First-principles data

| crystal | symmetry | theory | result |
|---|---|---|---|
| shandite-type Ni3Sn2S2 | - | r²SCAN | plasma frequency ωp 3.28 eV; root-mean-square Fermi velocity 4.08 ×10⁵ m/s; ρλ 20.6 ×10⁻¹⁶ Ω m²; ħω_p,min 2.30 eV; Drude plasma energy (maximum over directions) 3.67 eV; ρ × λ (best axis) 17.1 ×10⁻¹⁶ Ω m² |
| intermetallic Hf2Rh | I4/mmm, no. 139 | r²SCAN | plasma frequency ωp 4.39 eV; root-mean-square Fermi velocity 4.48 ×10⁵ m/s; ρλ 12.4 ×10⁻¹⁶ Ω m²; ħω_p,min 3.89 eV; Drude plasma energy (maximum over directions) 4.61 eV; ρ × λ (best axis) 11.2 ×10⁻¹⁶ Ω m² |
| intermetallic CaScSn2 | Amm2, no. 38 | r²SCAN | plasma frequency ωp 3.29 eV; root-mean-square Fermi velocity 3.97 ×10⁵ m/s; ρλ 19.2 ×10⁻¹⁶ Ω m²; ħω_p,min 2.00 eV; Drude plasma energy (maximum over directions) 4.52 eV; ρ × λ (best axis) 10.4 ×10⁻¹⁶ Ω m² |
| Ag2Au5Al3 | C2/c | r²SCAN | plasma frequency ωp 4.96 eV; root-mean-square Fermi velocity 8.31 ×10⁵ m/s; ρλ 18.1 ×10⁻¹⁶ Ω m²; ħω_p,min 4.71 eV; Drude plasma energy (maximum over directions) 5.20 eV; ρ × λ (best axis) 17.4 ×10⁻¹⁶ Ω m² |
| PdAgAu6 | Amm2 | r²SCAN | plasma frequency ωp 7.17 eV; root-mean-square Fermi velocity 10.5 ×10⁵ m/s; ρλ 10.5 ×10⁻¹⁶ Ω m²; ħω_p,min 7.13 eV; Drude plasma energy (maximum over directions) 7.24 eV; ρ × λ (best axis) 10.2 ×10⁻¹⁶ Ω m² |
| intermetallic Pt9In2Al | P4/mmm, no. 123 | r²SCAN | plasma frequency ωp 4.36 eV; root-mean-square Fermi velocity 3.99 ×10⁵ m/s; ρλ 11.5 ×10⁻¹⁶ Ω m²; ħω_p,min 3.73 eV; Drude plasma energy (maximum over directions) 4.64 eV; ρ × λ (best axis) 10.1 ×10⁻¹⁶ Ω m² |
| potassium sodium magnesium fluoride (K4NaMg3F12) | Im-3m, no. 229 | r²SCAN | plasma frequency ωp 0.94 eV; root-mean-square Fermi velocity 0.89 ×10⁵ m/s; ρλ 51.3 ×10⁻¹⁶ Ω m²; degree of transport spin polarisation -100 % |
| lead cadmium platinum oxide (Pb2CdPtO6) | Cmmm, no. 65 | r²SCAN | plasma frequency ωp 1.67 eV; root-mean-square Fermi velocity 3.74 ×10⁵ m/s; ρλ 70.9 ×10⁻¹⁶ Ω m²; ħω_p,min 1.13 eV; Drude plasma energy (maximum over directions) 2.30 eV; ρ × λ (best axis) 36.8 ×10⁻¹⁶ Ω m² |
| intermetallic La2Y3Au4 | P21/c, no. 14 | r²SCAN | plasma frequency ωp 1.85 eV; root-mean-square Fermi velocity 1.80 ×10⁵ m/s; ρλ 28.3 ×10⁻¹⁶ Ω m²; ħω_p,min 1.61 eV; Drude plasma energy (maximum over directions) 2.16 eV; ρ × λ (best axis) 21.6 ×10⁻¹⁶ Ω m² |
| palladium platinum telluride (Pd8PtTe2) | C2/m, no. 12 | r²SCAN | plasma frequency ωp 3.31 eV; root-mean-square Fermi velocity 3.41 ×10⁵ m/s; ρλ 16.7 ×10⁻¹⁶ Ω m²; ħω_p,min 2.69 eV; Drude plasma energy (maximum over directions) 3.59 eV; ρ × λ (best axis) 14.7 ×10⁻¹⁶ Ω m² |
| intermetallic Sr8RhCu2 | C2/m, no. 12 | r2SCAN+rVV10 | plasma frequency ωp 1.82 eV; root-mean-square Fermi velocity 3.12 ×10⁵ m/s; ρλ 50.5 ×10⁻¹⁶ Ω m²; ħω_p,min 1.69 eV; Drude plasma energy (maximum over directions) 1.93 eV; ρ × λ (best axis) 44.9 ×10⁻¹⁶ Ω m² |
| FeNiAl2 | Fm-3m | r²SCAN | plasma frequency ωp 2.86 eV; root-mean-square Fermi velocity 3.52 ×10⁵ m/s; ρλ 21.9 ×10⁻¹⁶ Ω m² |
| calcium rhodium germanide (CaRhGe2) | Cmcm, no. 63 | r²SCAN | plasma frequency ωp 4.65 eV; root-mean-square Fermi velocity 6.22 ×10⁵ m/s; ρλ 14.9 ×10⁻¹⁶ Ω m²; ħω_p,min 3.73 eV; Drude plasma energy (maximum over directions) 5.63 eV; ρ × λ (best axis) 11.0 ×10⁻¹⁶ Ω m² |
| intermetallic Mg6Pd10Ag | P-31m, no. 162 | r²SCAN | plasma frequency ωp 4.98 eV; root-mean-square Fermi velocity 8.14 ×10⁵ m/s; ρλ 16.7 ×10⁻¹⁶ Ω m²; ħω_p,min 4.55 eV; Drude plasma energy (maximum over directions) 5.19 eV; ρ × λ (best axis) 15.6 ×10⁻¹⁶ Ω m² |
| potassium gold germanide (K4Au7Ge2) | R-3m, no. 166 | r²SCAN | plasma frequency ωp 2.58 eV; root-mean-square Fermi velocity 5.27 ×10⁵ m/s; ρλ 42.7 ×10⁻¹⁶ Ω m²; ħω_p,min 2.20 eV; Drude plasma energy (maximum over directions) 3.20 eV; ρ × λ (best axis) 29.7 ×10⁻¹⁶ Ω m² |
| intermetallic Ti5NbGa4 | P4/mmm, no. 123 | r²SCAN | plasma frequency ωp 3.01 eV; root-mean-square Fermi velocity 3.22 ×10⁵ m/s; ρλ 18.9 ×10⁻¹⁶ Ω m²; ħω_p,min 0.98 eV; Drude plasma energy (maximum over directions) 3.62 eV; ρ × λ (best axis) 13.3 ×10⁻¹⁶ Ω m² |